Relaxed structures from a DFT study of SiH3SiH2 adsorbed on Si-terminated Mo3Si(110) precovered with 3.7 PF3 per nm²

They can include metastable forms and reference structures, such as a clean host or a free molecule. Learned potentials proposed many of the starting structures, and made any amorphous part.

A slab (F15H5Mo48P5Si26), relaxed in rev-vdW-DF2 with the first 32 atoms held:
99
Lattice="11.9807 0 0 -3.9936 11.2955 0 0 0 22.5" pbc="T T F"
Si 5.99 0 6
Si 9.984 1.412 6
Si 1.997 2.824 6
Si 5.99 4.236 6
Si -1.997 5.648 6
Si 1.997 7.06 6
Si 5.99 8.472 6
Si -1.997 9.884 6
Mo 0.499 0.706 6.865
Mo 3.494 0.706 6.865
Mo -0.499 3.53 6.865
Mo 8.486 3.53 6.865
Mo 4.493 6.354 6.865
Mo 7.488 6.354 6.865
Mo 0.499 9.178 6.865
Mo 3.494 9.178 6.865
Mo 7.987 0.706 7.729
Mo 5.99 2.118 7.729
Mo 3.994 3.53 7.729
Mo 1.997 4.942 7.729
Mo 0 6.354 7.729
Mo -1.997 7.766 7.729
Mo 7.987 9.178 7.729
Mo 5.99 10.589 7.729
Mo 1.498 2.118 8.594
Mo 10.483 2.118 8.594
Mo 6.489 4.942 8.594
Mo 9.485 4.942 8.594
Mo 2.496 7.766 8.594
Mo 5.491 7.766 8.594
Mo -1.498 10.589 8.594
Mo 1.498 10.589 8.594
Si 3.996 1.402 9.441
Si 7.975 2.811 9.421
Si 0.008 4.247 9.436
Si 3.99 5.65 9.437
Si 7.98 7.058 9.444
Si 0.002 8.468 9.439
Si 3.987 9.877 9.419
Si 7.987 11.286 9.418
Mo 9.428 0.618 10.302
Mo 5.434 3.454 10.311
Mo 2.554 3.605 10.307
Mo 1.451 6.286 10.32
Mo -1.446 6.432 10.308
Mo -2.551 9.095 10.313
Mo 6.55 9.258 10.339
Mo 6.546 0.784 10.372
Mo 1.98 0.685 11.144
Mo 0.011 2.113 11.111
Mo 9.972 3.541 11.113
Mo 7.968 4.922 11.149
Mo 5.981 6.335 11.132
Mo 3.993 7.779 11.141
Mo 2.01 9.18 11.127
Mo -0.026 10.567 11.131
Mo 4.377 1.992 12.242
Mo 4.467 10.486 12.243
Mo 7.616 2.236 12.268
Mo 0.346 4.733 12.25
Mo 3.605 5.105 12.252
Mo 8.379 7.625 12.27
Mo -0.394 7.924 12.257
Mo 7.552 10.724 12.254
Si 10.003 1.433 12.584
Si 2.06 2.91 12.613
Si -1.947 5.744 12.614
Si 1.929 6.975 12.646
Si 5.936 4.124 12.665
Si 6.015 8.473 12.652
Si -2.089 9.796 12.663
Si 1.928 11.281 12.676
H 7.582 2.156 14.109
H 7.626 10.588 14.079
Si 7.606 0.482 14.203
Si 5.968 10.667 14.376
P -0.19 3.95 14.491
P 4.056 1.781 14.595
P 3.888 5.585 14.583
P 8.294 7.25 14.619
P -0.054 8.331 14.593
F 0.201 2.461 14.905
F 10.261 3.81 14.918
F 4.463 7.024 14.932
F 1.12 9.337 14.964
F 3.412 0.42 15.079
F 7.209 6.207 15.104
H 9.922 0.664 15.179
F 3.092 2.721 15.441
F 9.501 6.612 15.439
H 5.921 9.615 15.437
F 4.893 4.771 15.504
F -1.157 9.022 15.503
F 5.252 1.827 15.636
F 2.697 5.61 15.612
F 0.339 7.207 15.622
H 7.386 0.397 15.674
F 7.987 8.387 15.673
F 0.297 4.625 15.823

A slab (F15H5Mo48P5Si26), relaxed in rev-vdW-DF2 with the first 32 atoms held:
99
Lattice="11.9807 0 0 -3.9936 11.2955 0 0 0 22.5" pbc="T T F"
Si 5.99 0 6
Si 9.984 1.412 6
Si 1.997 2.824 6
Si 5.99 4.236 6
Si -1.997 5.648 6
Si 1.997 7.06 6
Si 5.99 8.472 6
Si -1.997 9.884 6
Mo 0.499 0.706 6.865
Mo 3.494 0.706 6.865
Mo -0.499 3.53 6.865
Mo 8.486 3.53 6.865
Mo 4.493 6.354 6.865
Mo 7.488 6.354 6.865
Mo 0.499 9.178 6.865
Mo 3.494 9.178 6.865
Mo 7.987 0.706 7.729
Mo 5.99 2.118 7.729
Mo 3.994 3.53 7.729
Mo 1.997 4.942 7.729
Mo 0 6.354 7.729
Mo -1.997 7.766 7.729
Mo 7.987 9.178 7.729
Mo 5.99 10.589 7.729
Mo 1.498 2.118 8.594
Mo 10.483 2.118 8.594
Mo 6.489 4.942 8.594
Mo 9.485 4.942 8.594
Mo 2.496 7.766 8.594
Mo 5.491 7.766 8.594
Mo -1.498 10.589 8.594
Mo 1.498 10.589 8.594
Si 3.995 1.412 9.428
Si 7.992 2.825 9.418
Si -0.004 4.235 9.443
Si 7.993 7.058 9.436
Si -0.001 8.476 9.445
Si -3.991 11.288 9.436
Si 3.989 5.666 9.451
Si 3.994 9.874 9.457
Mo 9.462 0.598 10.311
Mo 6.551 0.778 10.314
Mo 5.402 3.46 10.297
Mo 2.531 3.599 10.299
Mo 1.447 6.286 10.302
Mo -1.445 6.426 10.311
Mo -2.552 9.107 10.32
Mo 6.546 9.239 10.331
Mo 2.018 0.723 11.145
Mo 0.009 2.11 11.146
Mo 9.996 3.515 11.143
Mo 8 4.935 11.124
Mo 6.008 6.328 11.102
Mo 0.002 10.611 11.139
Mo 4.003 7.786 11.214
Mo 2 9.192 11.154
Mo 7.584 2.239 12.015
Mo 3.603 5.088 12.144
Mo 8.369 7.584 12.227
Mo 4.428 2.031 12.303
Mo 0.405 4.793 12.261
Mo -0.429 7.911 12.255
Mo 4.383 10.539 12.305
Mo 7.632 10.766 12.261
Si 5.974 4.126 12.63
Si 1.878 6.963 12.635
Si -2.045 9.807 12.64
Si 6 0.075 12.664
Si 9.922 1.35 12.658
Si 2.068 2.896 12.662
Si -1.935 5.726 12.652
Si 6.061 8.644 12.686
Si 4.487 6.896 13.719
H 3.765 5.322 13.944
H 8.527 7.553 14
Si 6.861 7.033 14.404
P 0.227 4.48 14.614
H 7.138 5.574 14.639
P -0.309 8.252 14.623
P 8.03 11.083 14.597
P 4.59 2.18 14.675
P 4.151 10.601 14.688
H 3.648 7.583 14.761
F 1.263 0.713 14.988
F -0.291 3.064 15.087
F 0.03 9.716 15.103
F 2.829 10.02 15.345
F 6.002 2.194 15.386
F 10.968 0.484 15.549
F 8.183 0.663 15.482
F 3.938 1.039 15.542
F 3.983 3.399 15.477
F -0.791 5.311 15.506
F 0.794 7.53 15.509
F 1.463 4.605 15.583
F -1.528 7.991 15.585
F 5.153 9.798 15.621
F 8.368 9.882 15.564
H 6.949 7.758 15.704

A slab (F15H5Mo48P5Si26), relaxed in rev-vdW-DF2 with the first 32 atoms held:
99
Lattice="11.9807 0 0 -3.9936 11.2955 0 0 0 22.5" pbc="T T F"
Si 5.99 0 6
Si 9.984 1.412 6
Si 1.997 2.824 6
Si 5.99 4.236 6
Si -1.997 5.648 6
Si 1.997 7.06 6
Si 5.99 8.472 6
Si -1.997 9.884 6
Mo 0.499 0.706 6.865
Mo 3.494 0.706 6.865
Mo -0.499 3.53 6.865
Mo 8.486 3.53 6.865
Mo 4.493 6.354 6.865
Mo 7.488 6.354 6.865
Mo 0.499 9.178 6.865
Mo 3.494 9.178 6.865
Mo 7.987 0.706 7.729
Mo 5.99 2.118 7.729
Mo 3.994 3.53 7.729
Mo 1.997 4.942 7.729
Mo 0 6.354 7.729
Mo -1.997 7.766 7.729
Mo 7.987 9.178 7.729
Mo 5.99 10.589 7.729
Mo 1.498 2.118 8.594
Mo 10.483 2.118 8.594
Mo 6.489 4.942 8.594
Mo 9.485 4.942 8.594
Mo 2.496 7.766 8.594
Mo 5.491 7.766 8.594
Mo -1.498 10.589 8.594
Mo 1.498 10.589 8.594
Si 0.002 0.001 9.441
Si 4.003 1.422 9.436
Si 7.998 2.818 9.43
Si 0.001 4.238 9.437
Si 4.003 5.654 9.435
Si -0.001 8.481 9.432
Si 3.989 9.88 9.448
Si 7.977 7.058 9.454
Mo 9.435 0.627 10.309
Mo 6.552 0.776 10.322
Mo 5.483 3.424 10.322
Mo 2.541 3.616 10.312
Mo 1.409 6.305 10.308
Mo -1.44 6.435 10.304
Mo -2.547 9.114 10.302
Mo 6.544 9.245 10.303
Mo 2.009 0.716 11.143
Mo 0.007 2.107 11.139
Mo 10.004 3.516 11.142
Mo 8.033 4.934 11.097
Mo 1.979 9.18 11.149
Mo 0.001 10.602 11.147
Mo 5.985 6.333 11.177
Mo 3.973 7.761 11.15
Mo 3.537 5.066 12.018
Mo 7.639 2.29 12.23
Mo 8.386 7.587 12.206
Mo 4.359 10.463 12.247
Mo 4.399 1.999 12.307
Mo 0.421 4.8 12.266
Mo -0.416 7.926 12.252
Mo 7.576 10.709 12.277
Si -1.89 5.737 12.643
Si 6.038 8.598 12.623
Si -2.064 9.822 12.64
Si 6.026 0.103 12.659
Si 9.938 1.315 12.661
Si 2.043 2.871 12.661
Si 5.874 4.144 12.665
Si 1.93 6.962 12.671
Si 6.946 6.177 13.735
H 7.759 2.177 14.006
H 8.304 7.439 13.984
Si 7.688 3.926 14.38
H 9.146 4.157 14.633
P 0.315 4.451 14.624
P -0.345 8.289 14.621
P 4.044 10.142 14.602
P 7.748 10.833 14.647
P 4.365 2.086 14.686
H 5.976 6.697 14.763
F 2.783 9.291 15.032
F -0.192 3.025 15.097
F -0.013 9.759 15.11
F 0.958 0.376 15.227
F 4.187 3.464 15.439
F 10.62 0.235 15.527
F 3.262 1.279 15.461
F 5.586 1.558 15.538
F 0.718 7.561 15.543
F -1.597 8.038 15.546
F 5.077 9.312 15.478
F 7.926 9.552 15.548
F 7.85 0.041 15.61
F 1.586 4.554 15.551
F -0.663 5.276 15.562
H 7.028 3.606 15.681

A slab (F15Mo48P5Si24), relaxed in rev-vdW-DF2 with the first 32 atoms held:
92
Lattice="11.9807 0 0 -3.9936 11.2955 0 0 0 22.5" pbc="T T F"
Si 5.99 0 6
Si 9.984 1.412 6
Si 1.997 2.824 6
Si 5.99 4.236 6
Si -1.997 5.648 6
Si 1.997 7.06 6
Si 5.99 8.472 6
Si -1.997 9.884 6
Mo 0.499 0.706 6.865
Mo 3.494 0.706 6.865
Mo -0.499 3.53 6.865
Mo 8.486 3.53 6.865
Mo 4.493 6.354 6.865
Mo 7.488 6.354 6.865
Mo 0.499 9.178 6.865
Mo 3.494 9.178 6.865
Mo 7.987 0.706 7.729
Mo 5.99 2.118 7.729
Mo 3.994 3.53 7.729
Mo 1.997 4.942 7.729
Mo 0 6.354 7.729
Mo -1.997 7.766 7.729
Mo 7.987 9.178 7.729
Mo 5.99 10.589 7.729
Mo 1.498 2.118 8.594
Mo 10.483 2.118 8.594
Mo 6.489 4.942 8.594
Mo 9.485 4.942 8.594
Mo 2.496 7.766 8.594
Mo 5.491 7.766 8.594
Mo -1.498 10.589 8.594
Mo 1.498 10.589 8.594
Si 0.013 0.001 9.424
Si 3.985 1.418 9.443
Si 7.984 2.84 9.422
Si 3.99 5.66 9.448
Si 7.995 7.052 9.445
Si 0.011 8.469 9.449
Si 3.99 9.876 9.422
Si -0.001 4.233 9.46
Mo 9.418 0.609 10.297
Mo 6.521 0.818 10.3
Mo 5.394 3.482 10.309
Mo 2.536 3.609 10.314
Mo 1.447 6.283 10.323
Mo -1.435 6.413 10.325
Mo -2.508 9.066 10.31
Mo 6.583 9.241 10.309
Mo 9.963 3.507 11.141
Mo 4.014 7.797 11.148
Mo 2.022 9.208 11.143
Mo 0.007 10.598 11.139
Mo 1.991 0.692 11.152
Mo -0.019 2.097 11.153
Mo 7.975 4.933 11.16
Mo 5.994 6.361 11.152
Mo 7.553 2.205 12.062
Mo 4.456 10.539 12.118
Mo 7.551 10.682 12.063
Mo 3.597 5.107 12.248
Mo 4.404 1.988 12.259
Mo 0.358 4.754 12.261
Mo 8.398 7.646 12.263
Mo -0.368 7.934 12.252
Si 6.065 0.072 12.649
Si 2.07 2.904 12.637
Si 1.94 6.979 12.634
Si 9.925 1.328 12.666
Si 5.938 4.131 12.662
Si -1.949 5.746 12.655
Si 6.029 8.561 12.668
Si -2.076 9.808 12.656
P 4.294 1.675 14.62
P -0.099 4.139 14.558
P 3.818 5.601 14.592
P 8.182 7.544 14.634
P 0.08 8.458 14.562
F 10.591 3.244 14.799
F 1.164 9.592 14.809
F 4.138 7.105 14.977
F 3.437 0.435 15.093
F 7.033 6.615 15.196
F 0.884 3.203 15.38
F 5.581 1.421 15.503
F 4.952 4.96 15.49
F 7.879 8.826 15.504
F -1.02 9.051 15.534
F 3.618 2.717 15.595
F 2.628 5.386 15.605
F 9.326 6.948 15.552
F 0.701 7.439 15.592
F -0.396 5.162 15.714
